When a Ta dopant on a C site in 3C-silicon carbide (space group No. 216) (charge state +1, off-center Ta, free-carrier scattering neglected, defect concentration 1×10²⁰ cm⁻³) is calculated with HSE06 (partly with r²SCAN force constants) + T-matrix and Boltzmann transport (remark: the same calculation in r2SCAN missed its lab check on dopants that give free carriers; may not be converged in the phonon mesh; from a small supercell, whose images affect the defect strongly), the lattice thermal conductivity at 300 K (with only the defect's mass change) is 172 W/(m K).